Simulation summary

beta-gallium sesquioxide, Mg_Ga–Cl_O center, charge +1, spin 1/2, on the O site with 3 Ga at a mean 1.91 Å and the Ga site with 6 O at a mean 2.00 Å, about C1 symmetry, nucleus: O with 2 Ga at 1.82 Å and 1 Mg at 1.95 Å, 2.82 Å from the atom with the most spin by hybrid DFT (HSE06) → p-orbital spin population in the atom's PAW sphere 0.029 electrons
alpha-aluminum(III) oxide, N_O–Mg_Al center, charge +3, spin 1/2, about C1 symmetry, nucleus: O with 1 N at 1.34 Å and 2 Al at 1.90 to 2.10 Å, 1.34 Å from the atom with the most spin by hybrid DFT (HSE06) → p-orbital spin population in the atom's PAW sphere 0.123 electrons